DFT results

- InGaSe2 [P-6m2, no. 187], substitutional tin on the gallium site (next to 1 In and 3 Se), 1/12 substitution: GAM (remark: doubtful: it includes the strain energy of another functional's geometry) substitution energy 0.95 eV
- Ba4Nb2O9 [P63/m, no. 176], substitutional cesium on the barium site (site 3 of 3), 1/8 substitution: HSE substitution energy 4.68 eV
- NbPd2Al3 [P4/mmm, no. 123], substitutional manganese on the niobium site, 1/4 substitution: GGA-PBEsol substitution energy 0.68 eV
- CaV2O5 [P21/m, no. 11], substitutional hafnium on the calcium site, 1/4 substitution: HSE substitution energy 0.88 eV
- Y5SbSe4 [C2/m, no. 12], substitutional bromine on the selenium site (site 2 of 2), 1/20 substitution: r2SCAN+SOC (remark: doubtful: it includes the strain energy of another functional's geometry) substitution energy 1.76 eV
- Zr4GaAl [P4/mcc, no. 124], substitutional lead on the gallium site, 1/4 substitution: SCAN+rVV10 (remark: doubtful: it includes the strain energy of another functional's geometry) substitution energy 0.51 eV
- YRuAl11 [C2/m], Sr substituting for Y, 1 in 4: r²SCAN substitution energy 0.70 eV
- Au2Cu2Sn [I4mm], Pt substituting for Au (10-fold site), 1 in 10: PET-MAD-S 1.6 (machine-learned potential) substitution energy -0.50 eV